First-principles data

Within DFT-PBEsol, tetragonal Ca2Y (I4/mmm) is found to have a formation energy of 0.11 eV per atom.

orthorhombic Ac2BeO4 (Pnma) was studied in DFT-r2SCAN, where its calculated energy gap equals 4.19 eV.

Within DFT-r2SCAN, Li4RhN2 (P63/mmc) is found to have a mass density of 3.77 g/cm^3, an energy above the convex hull of competing phases of 78 meV atom⁻¹, an atomisation energy per atom of 3.35 eV per atom and a density of states at the Fermi level of 0.26 per eV per atom.

A (10-14)-oriented surface of rhombohedral KSc3Te4 (R-3m) was studied in DFT-r2SCAN, where its E_surf equals 0.46 J/m^2.

orthorhombic Na2PbNiO4 (I212121) was studied in r2SCAN+U, where its mass density equals 6.64 g/cm^3 and its energy above the convex hull of competing phases equals 23 meV atom⁻¹.

monoclinic CoGeTe (P21/c) was studied in r2SCAN+rVV10, where its formation energy equals -0.16 eV per atom.

monoclinic Se8S (P2/c) (temperature: 600, bands: hse06, carriers: electrons, doping: 19) was studied in AMSET without the carriers' screening of phonons (r2SCAN's bands fitted to HSE06's, with spin-orbit coupling), where its AMSET thermopower at n = 10¹⁹ cm⁻³ and T = 600 K equals -447 μV K⁻¹, its maximum n-type power factor at 600 K (AMSET) equals 34.9 μW/(cm K²), its (S²σ)_max along the best-performing axis (n-type, T = 600 K, AMSET) equals 84.6 μW/(cm K²), its n-type power factor anisotropy at 600 K (AMSET, best-axis peak over worst-axis value at the same doping) equals 14.2 and its peak dimensionless figure of merit for electron carriers at 600 K with an assumed phonon thermal conductivity κph equals 1.31.

A (01-12)-oriented surface of trigonal MgSn2Te3 (P-3m1) was studied in r2SCAN+rVV10, where its E_surf equals 0.33 J/m^2.

Within DFT-r2SCAN, KMgPO4 (P21) (no spin) is found to have a mass density of 2.59 g/cm^3 and an atomisation energy per atom of 5.19 eV per atom.

orthorhombic Rb3InAs2 (Ibam) was studied in DFT-HSE06, where its calculated energy gap equals 1.06 eV.

cubic ErHg2In (Fm-3m) was studied in DFT (LDA), where its modulus of rigidity equals 24 GPa and its Young's modulus (Y) equals 65 GPa.

A (113)-oriented surface of tetragonal RuP4 (P41212) was studied in DFT-r2SCAN (remark: may be polar), where its E_surf equals 1.34 J/m^2.